According to r2SCAN+rVV10, rhombohedral Mn<sub>5</sub>SSe<sub>3</sub>Te (R3m, #160) (remark: not the ground state; doubtful: it includes the strain energy of another functional's geometry) has a formation energy of -0.81 eV per atom.
When Na2SnO3 (phase not stated) is measured, the formation enthalpy is -276 kcal/mol (298 K). At the SevenNet-l3i5 (machine-learned potential) level, Na2SnO3 (C2/c) shows a formation energy of -1.66 eV per atom.
At the DFT-HSE06 level, hexagonal Ta<sub>5</sub>HfN<sub>6</sub> (P-6m2, #187) shows a formation energy of -1.27 eV per atom.
At the MACE-MPA-0 (machine-learned potential) level, monoclinic Al<sub>6</sub>WTaTi<sub>4</sub> (C2/m, #12) shows a formation energy of -0.32 eV per atom.